Simulation summary

ωB97M-V//r²SCAN+rVV10 gives the reaction Mn(PMe3)* + 2 Cl* → Mn vacancy + MnCl2(PMe3)(g) at a top Mn atom (originally bonded to 5 Cl) on (10-14) MnCl2 surface (cell area 1.58 nm²) (remark: not checked against measurements) a desorption energy of the volatile etch product of 3.20 eV. DFT-PBEsol gives calcium fluoride (Fm-3m, #225) (cubic fluorite, shear plane (111), shear direction [11-2], all other σij = 0) (remark: past the first instability in r2SCAN) a shear stress (true) at 17.5% applied shear strain of 7.65 GPa, a shear stress (true) at 21% applied shear strain of 8.51 GPa, a shear stress (true) at 23.2% applied shear strain of 8.73 GPa, a shear stress (true) at 24.5% applied shear strain of 8.71 GPa, a shear stress (true) at 25.4% applied shear strain of 8.51 GPa and a shear stress (true) at 26.2% applied shear strain of 8.24 GPa. optB88-vdW//r²SCAN+rVV10 gives tetrakis(dimethylamido)hafnium adsorbed on a full inhibitor layer of 3-hexyne (bound by hexyne + H* → C6H11*; 2.7 per nm²) on amorphous TiO2 surface bearing 4.1 OH groups per nm² (supercell area of 1.46 nm²) (remark: not checked against measurements; one patch of a glass that a learned potential made) an energy of molecular adsorption, with negative values meaning bound of -0.94 eV. transition-state theory on ωB97M-V//r²SCAN+rVV10 predicts that Ge2H6 adsorbed on Cl-terminated Si0.5Ge0.5(100)-(2×1) (one Cl per dimer atom) (1.22 nm² surface unit cell, gas-phase pressure of 10 Pa) (remark: not checked against measurements; a lower, reacted state exists; one random arrangement of the alloy) has a lg θeq for molecular adsorption at 250 °C, with no reactions considered of -9.3. scalar-relativistic MP2 gives a free pair of neutral calcium and gallium atoms (lowest electronic state found, relative to the separated-atom limit) (remark: not checked against measurements) an energy relative to the separated atoms at R = 0.5 Å of 1150.0 eV, an energy relative to the separated atoms at R = 0.6 Å of 614.8 eV, an energy relative to the separated atoms at R = 0.7 Å of 358.8 eV, an energy relative to the separated atoms at R = 0.8 Å of 225.5 eV, an energy relative to the separated atoms at R = 0.9 Å of 148.2 eV and an energy relative to the separated atoms at R = 1 Å of 98.84 eV. r²SCAN+rVV10 predicts that polar orthorhombic (Pca21) ZrO2 ((111) film at +2% biaxial strain, uniform polarization reversal with the polar and spacer layers swapping roles) (remark: another path to the same state is lower) has a volume per cation site at the transition state of 36.05 Å^3 and a theoretical energy band gap (at the transition state) of 4.90 eV. r²SCAN-D4//ωB97X-D3(BJ) predicts that the gas-phase dissociative electron attachment e⁻ + ZnEt2(NCMe) → ZnEt(NCMe)⁻ (as loosely held pieces) + C2H5 (NCMe: acetonitrile) (remark: not checked against measurements) has a thermodynamic threshold energy at 0 K of 1.65 eV. HISS + transition-state theory with r²SCAN prefactors predicts that a-In-Ga-Zn-O (In:Ga:Zn = 3:1:1) containing an H_i defect (average over samples) (remark: a learned potential made the glass; the activation energy is too high, to judge by measurements) has a log10 of the defect diffusion coefficient in cm²/s for charge state +1 at 100 °C of -19.3, a log10 of the defect diffusion coefficient in cm²/s for charge state +1 at 200 °C of -15.4, a log10 of the defect diffusion coefficient in cm²/s for charge state +1 at 300 °C of -12.9 and a log10 of the defect diffusion coefficient in cm²/s for charge state +1 at 400 °C of -11.2.